First-principles data

When a two-dimensional (2D) nanosheet of SnGeS2Se2 (space group C2/m, no. 12) (1 layer thick) is calculated with rev-vdW-DF2, the ionization potential is 6.01 eV.

We ran PBEsol on a HfZrO4(001) slab (space group P2_1/c, no. 14) (10.8 Å slab) and found that its ionization potential is 6.67 eV.

We ran rev-vdW-DF2 on MoSeTe (space group P-6m2, no. 187) and found that its calculated widest gap near the Fermi level is 0.561 eV and its calculated gap between filled and empty levels is 0.561 eV.

When the (010) surface of SnGeSeTe (space group Cm) (6.3 Å film) is calculated with PBE, the calculated smallest direct gap is 0.678 eV.

When a neutral missing N atom (site 3 of 6) in W3Mo5N8 (space group Cm, no. 8) (32-atom supercell) is calculated with PBE, the density of states within about 0.4 eV of the Fermi level is 0.419 states/eV per atom.

We ran PBE on CsK5Cl6 (space group C2/m, no. 12) and found that its lattice constant a is 15.19 Å, its lattice constant b is 4.570 Å, its lattice constant c is 12.99 Å and its β of the conventional cell is 115.1 °.

We ran WC on a (0001) film of Mg3Cd (about 10 Å thick, with Au for the outermost Cd) and found that its work function is 3.54 eV.

We ran PBEsol on Cd2GeSiO6 (space group R3, no. 146) and found that its bulk modulus is 176 GPa.